{"compound": "ordered Al0.5In0.25Ga0.25Sb", "space_group": "P-42m, No. 111", "method": "PET-OMAD-S (machine-learned potential)", "enthalpy of formation [eV per atom]": -0.1}